First-principles data

transition-state theory on ωB97M-V//r2SCAN+rVV10 predicts that H2 adsorbed on β-Si3N4(0001) with 6.0 OH and 6.0 NH per nm², carrying the product of O-H* + Mo(NtBu)2(NMe2)2 → O-Mo(NtBu)2(NMe2)* + HNMe2 (1.50 nm² supercell) (remark: not checked against measurements; the precursor's own reaction is doubtful; the slab has a lower form) has a common logarithm of k_des in s⁻¹ for the molecularly adsorbed species leaving intact at 150 °C of 12.9, a common logarithm of k_des in s⁻¹ for the molecularly adsorbed species leaving intact at 250 °C of 12.9, a common logarithm of k_des in s⁻¹ for the molecularly adsorbed species leaving intact at 350 °C of 12.9 and a common logarithm of k_des in s⁻¹ for the molecularly adsorbed species leaving intact at 450 °C of 12.8.
transition-state theory on r2SCAN+rVV10 predicts that the reaction C3H9Si* → CH3* + C2H6Si* at a full inhibitor layer of (dimethylamino)trimethylsilane (bound by SiMe3(NMe2) → SiC3H9* + C2H6N*; 1.1 per nm²) on (2×2) oxygen-covered Ru(0001) surface (¼ ML in threefold hcp sites) (1.76 nm² supercell) (remark: this method missed its lab check on layers' densities and losses; with estimated vibrations) has an Arrhenius E_a of the forward reaction at 250 °C of 0.96 eV, a logarithmic forward prefactor log10(ν_f/s⁻¹) at 250 °C of 12.9, a base-10 logarithm of the forward rate constant in s⁻¹ at 250 °C of 3.6 and a log10 of forward reaction events per site per second at 250 °C, disregarding the reverse reaction of 3.6.
transition-state theory on HSE06-D3(BJ)//r2SCAN+rVV10 predicts that (cyclopentadienyl)tris(dimethylamido)hafnium adsorbed on a full inhibitor layer of 1,2,4-triazole (bound by triazole + OH* → C2H2N3* + H2O; 4.2 per nm²), less one molecule per cell, on amorphous HfO₂ surface bearing 6.7 OH groups per nm² (1.19 nm² supercell) (remark: not checked against measurements; one patch of a glass that a learned potential made; with estimated vibrations) has a k_B T² d ln k_des/dT for molecular desorption at 250 °C of 1.02 eV, a common logarithm of k_des in s⁻¹ for the molecularly adsorbed species leaving intact at 150 °C of 7.0, a common logarithm of k_des in s⁻¹ for the molecularly adsorbed species leaving intact at 250 °C of 9.3 and a common logarithm of k_des in s⁻¹ for the molecularly adsorbed species leaving intact at 350 °C of 10.9.
transition-state theory on r2SCAN+rVV10 gives (cyclopentadienyl)tris(dimethylamido)hafnium adsorbed on hydroxylated rutile SnO2(110), with 4.7 terminal OH and 4.7 bridging OH per nm² (1.29 nm² cell) (remark: not checked against measurements; an electron probably moves on adsorption; sensitive to the slab's thickness) a k_B T² d ln k_des/dT for molecular desorption at 250 °C of 0.84 eV, a log10 of the prefactor of molecular desorption in s⁻¹ at 250 °C of 19.0, a common logarithm of k_des in s⁻¹ for the molecularly adsorbed species leaving intact at 150 °C of 8.9, a common logarithm of k_des in s⁻¹ for the molecularly adsorbed species leaving intact at 250 °C of 10.9, a common logarithm of k_des in s⁻¹ for the molecularly adsorbed species leaving intact at 350 °C of 12.2 and a common logarithm of k_des in s⁻¹ for the molecularly adsorbed species leaving intact at 450 °C of 13.1.
RPBE//r2SCAN+rVV10 gives the reaction C4H9S* → C4H8 + SH* at a full inhibitor layer of butanethiol (bound by BuSH → C4H9S* + H*; 3.6 per nm²) on bare Si-Co-Si-terminated CoSi₂(111) surface (1.10 nm² supercell) (remark: r2SCAN+rVV10 missed its lab check on layers' densities and losses) a reaction energy before product desorption of 0.93 eV, a ΔE_rxn to the separated products of 0.26 eV and a reaction energy for desorption of the gaseous product of -0.67 eV.
transition-state theory on r2SCAN+rVV10 gives the reaction CoCp(CO)2 → Co(C5H5)(CO)* + CO* (CoCp(CO)2 = dicarbonyl(cyclopentadienyl)cobalt) at a full inhibitor layer of butanethiol (bound by BuSH → C4H9S* + ½ H2; 6.1 per nm²), less one molecule per cell, on bare Cu(111) (1.48 nm² cell, gas at 10 Pa) (remark: not checked against measurements; the product can fall back, so it assumes a further step that takes 1 s; the top may be a constrained point on the way into the layer; with estimated vibrations) a log10(r_net / s⁻¹) per site at 150 °C, competing reactions neglected of -24.1, a log10(r_net / s⁻¹) per site at 250 °C, competing reactions neglected of -22.0 and a log10(r_net / s⁻¹) per site at 350 °C, competing reactions neglected of -20.6.
r2SCAN+rVV10 gives the reaction MoCl5 → MoCl4* + Cl* at a full inhibitor layer of octylphosphonic acid (bound by OctPO3H2 → PC8H18O3* + ½ H2; 5.9 per nm²), less one molecule per cell, on clean Mo(110) (1.54 nm² supercell) (remark: not checked against measurements; from a constrained structure, not a true saddle; the reference layer relaxed to a lower form; the top may be a constrained point on the way into the layer) a TS energy relative to separated reactants of 0.05 eV.
transition-state theory on rev-vdW-DF2//r2SCAN+rVV10 gives the reaction O-H* + Ru(tmm)(CO)3 → O-Ru(CO)3(tmm·H)* (Ru(tmm)(CO)3 = tricarbonyl(trimethylenemethane)ruthenium) at a full inhibitor layer of (dimethylamino)dimethyl(octyl)silane (bound by SiMe2(nOct)(NMe2) + H* → SiC10H23* + C2H7N; 2.8 per nm²), less one molecule per cell, on amorphous SiO₂ surface bearing 4.1 OH groups per nm² (10 Pa gas pressure, 1.45 nm² cell) (remark: not checked against measurements; one patch of a glass that a learned potential made; the product can fall back, so it assumes a further step that takes 1 s; the reference layer relaxed to a lower form; the slab has a lower form; with estimated vibrations) a log10(r_net / s⁻¹) per site at 150 °C, competing reactions neglected of -14.5, a log10(r_net / s⁻¹) per site at 250 °C, competing reactions neglected of -12.8 and a log10(r_net / s⁻¹) per site at 350 °C, competing reactions neglected of -13.0.